DFT results

Task: estimate the HSE result for orthorhombic intermetallic TaPt₂ (Cmcm) (under +4.5% shear between [001] and [100]).
Answer: lowest optical-branch frequency at the BZ center (negative for an imaginary mode) 49.06 cm^-1

Task: estimate the GGA-PBEsol result for rhombohedral intermetallic Mg₂In₃ (R3̄m).
Answer: lowest optical-branch frequency at the BZ center (negative for an imaginary mode) 41.50 cm^-1

Task: estimate the GGA-PBEsol result for orthorhombic iridium germanide (IrGe₂) (Pnnm).
Answer: lowest optical-branch frequency at the BZ center (negative for an imaginary mode) 56.21 cm^-1, total EPC strength λ 0.579 and electron mean free path λ (300 K) 4.814 nm

Task: estimate the MACE-MPA-0 (machine-learned potential) result for hexagonal intermetallic Pd₂AgZn₆ (P6̄2m).
Answer: lowest optical-branch frequency at the BZ center (negative for an imaginary mode) 19.65 cm^-1

Task: estimate the PET-OMAD-S (machine-learned potential) result for rhombohedral zinc oxide (ZnO) (R3m).
Answer: lowest optical-branch frequency at the BZ center (negative for an imaginary mode) 74.46 cm^-1, mean phonon thermal conductivity κ_ph at a temperature of 300 K 38.81 W m⁻¹ K⁻¹, in-plane (⊥ c) lattice thermal conductivity at room temperature 37.49 W m⁻¹ K⁻¹, c-axis lattice thermal conductivity at room temperature 41.44 W m⁻¹ K⁻¹ and average lattice thermal conductivity of the isotopically pure crystal at room temperature 42.39 W m⁻¹ K⁻¹
As measured, ZnO (P63mc) has a thermal conductivity of 0.6 W/(cm K) and a thermal conductivity of 54 W/(m K) (single crystal, along c, 300 K). As measured, ZnO (wurtzite, P63mc) has a thermal conductivity of 60 W/(m K) (in the basal plane).

Q: What does GGA-PBEsol give for KIrTe2 (P-3m1)?
A: The lowest optical-branch frequency at the BZ center (negative for an imaginary mode) is 89.86 cm^-1.

Task: estimate the r²SCAN result for orthorhombic beryllium mercury zinc sulfide (BeHgZnS₃) (Imm2).
Answer: lowest optical-branch frequency at the BZ center (negative for an imaginary mode) 33.19 cm^-1, mean phonon thermal conductivity κ_ph at a temperature of 300 K 3.000 W m⁻¹ K⁻¹ and average lattice thermal conductivity of the isotopically pure crystal at room temperature 3.073 W m⁻¹ K⁻¹

Q: What does HSE give for MgCdSn2P2As2 (P1) (+3% uniaxial strain along [100], other dimensions held)?
A: The lowest optical-branch frequency at the BZ center (negative for an imaginary mode) is 65.19 cm^-1.

Task: estimate the GGA-PBEsol result for rhombohedral Ba₂CdTeO₆ (R3̄).
Answer: lowest optical-branch frequency at the BZ center (negative for an imaginary mode) 34.43 cm^-1, direction-averaged optical dielectric constant 4.729 and isotropically averaged refractive index n(λ → ∞) 2.175

Q: What does PET-OMat-S (machine-learned potential) give for tetragonal ordered Mg₀.₂Cd₀.₈Te (I4̄m2) ((001)-plane biaxial strain: -3%, cell clamped out of plane)?
A: The lowest optical-branch frequency at the BZ center (negative for an imaginary mode) is 25.16 cm^-1.

Q: What does r²SCAN give for tetragonal Cs₂WOCl₅ (I4mm)?
A: The lowest optical-branch frequency at the BZ center (negative for an imaginary mode) is 28.86 cm^-1.

Q: What does r²SCAN give for orthorhombic calcium magnesium oxide (Ca₃MgO₄) (Cmmm) (uniaxially strained by +0.8% along [001])?
A: The lowest optical-branch frequency at the BZ center (negative for an imaginary mode) is 122.1 cm^-1, the direction-averaged optical dielectric constant is 3.478 and the isotropically averaged refractive index n(λ → ∞) is 1.865.

Q: What does r²SCAN give for Cd2YBiO6 (R3)?
A: The lowest optical-branch frequency at the BZ center (negative for an imaginary mode) is 92.85 cm^-1.

Task: estimate the HSE result for monoclinic Hf₄CO (P2/m).
Answer: lowest optical-branch frequency at the BZ center (negative for an imaginary mode) 84.37 cm^-1

Task: estimate the r²SCAN result for tetragonal ordered Si₀.₅Ge₀.₁Sn₀.₄ (I4̄m2) (external pressure of 4 GPa).
Answer: lowest optical-branch frequency at the BZ center (negative for an imaginary mode) 57.33 cm^-1

Task: estimate the GGA-PBEsol result for cubic intermetallic ScRhPdCd (F4̄3m).
Answer: lowest optical-branch frequency at the BZ center (negative for an imaginary mode) 136.4 cm^-1